Calculated properties

When the band of the Mo-O stretch of O bonded to Mo (one mode per cell) at the reacting site after the step O-H* + MoOCl4 → O-MoOCl3* + HCl on (101) surface of α-cristobalite SiO2 with 4.9 Q³ silanols/nm² (lateral cell size 1.6 nm²) is calculated with rev-vdW-DF2 (remark: not checked against measurements; the product may have lower forms), the IR intensity per cell from the dynamic dipole normal to the surface is 9.3 km/mol.

We ran PBEsol on the band of the rock of NH2 bonded to Si (mixed with the Si-N stretch of NH2 bonded to Si; motion of the slab's own bonds; the higher in wavenumber of 2 such; 5 modes per cell) at the reacting site before the step N-MoF5* + NH3 → N-MoF4(NH2)* + HF (earlier: MoF6 binds at N-H and loses F as HF; one surface proton had also moved) on (0001) surface of β-Si3N4 bearing 6.0 NH2 and 6.0 NH per square nanometer (lateral cell size 1.5 nm²) (remark: not checked against measurements) and found that its IR intensity per cell from the dynamic dipole normal to the surface is 57 km/mol.